Calculated properties

crystal  space group  case  functional  remark  result
Al2Ga2Sc  I4/mmm  in the unit cell of YbGa2Al2  DFT-HSE06  -  density of states within about 0.2 eV of the Fermi energy 0.427 states/eV per atom
ordered In0.5Ga0.5P  P3m1  -  vdW-DF2  -  lowest zone-centre optic mode frequency (negative when imaginary) 60.14 1/cm
Sn2Pb3Si3  Amm2  -0.75% biaxial strain in the (001) plane  AM05  doubtful: the k-mesh, or the interpolation on it, may be too coarse  density of states within about 0.2 eV of the Fermi energy 0.132 states/eV per atom
WS3  P-1  -  r²SCAN+D3(BJ)  -  heat of formation -0.50 eV atom⁻¹
Pt4MgEu3  P4/mmm  -  PET-OMat-S (machine-learned potential)  -  heat of formation -0.85 eV atom⁻¹
SnAu2Mn  Fm-3m  +1.5% strain along [111], no Poisson relaxation  MS2  -  density of states within about 0.2 eV of the Fermi energy 0.263 states/eV per atom; mean magnitude of the group velocity on the Fermi surface 9.170 10⁵ m/s; spin polarisation of the electronic states near the Fermi level -33.83 %; maximum local spin moment 4.003 μ_B; strain energy per atom 1.797 meV atom⁻¹; σ (uniaxial, tension positive) 2.163 GPa
CoMo4Nb5  P4/mmm  -  MS2  -  density of states within about 0.2 eV of the Fermi energy 0.718 states/eV per atom
Zr3Ba4O10  I4/mmm  -  DFT-PBEsol  doubtful  directionally averaged hole effective mass (harmonic mean) 1.440 m_e
FeSbO4  I41md  -  PET-OMat-S (machine-learned potential)  -  average volume per atom 11.5 Å³ per atom
CuGeSbSe  R3m  in the unit cell of CuGeAsSe  DFT-PBEsol  -  calculated electronic band gap 0.00 eV
VMo3S7Se  P3m1  -  rVV10  -  average volume per atom 18.7 Å³ per atom
Cd2Hg2STe3  P3m1  +1% biaxial strain in the (0001) plane  PBE0-1/3+SOC  -  calculated electronic band gap 1.09 eV
HgCdBeSe3  Cm  -  DFT-r2SCAN  -  directionally averaged hole effective mass (harmonic mean) 0.246 m_e; Hill-averaged shear modulus GH 21.95 GPa; VRH-averaged elastic modulus E 58.49 GPa; polycrystalline Poisson's ratio ν (Hill average) 0.332; polycrystalline longitudinal elastic wave velocity vl 3.727 km s⁻¹
Sn2VHfS8  P3m1  +1% (0001) biaxial strain  rev-vdW-DF2  -  average volume per atom 21.6 Å³ per atom
PbGeSeO6  P312  ε_[0001] = +0.75%, uniaxial  Hartree-Fock  -  calculated min. direct gap 11.28 eV
Ru3Pt2PdNi6  Pmm2  -  DFT-PBEsol  -  heat of formation 0.13 eV atom⁻¹